DFT results

Crystal & Space group & Functional & Bare conduction-electron plasma energy E_p [eV] & Minimum unscreened plasma energy over polarizations [eV] & Lowest bulk plasmon energy [eV] & Solar absorptance of an opaque sample [%] & Visible transmittance T_vis at a film thickness of 10 nm [%] & Bandwidth of hyperbolic dispersion [eV] \\
\hline
In3SnSr2 & Cm & DFT (r2SCAN) & 3.12 & 2.43 & 11.26 & 42 & 16 & 0.00 \\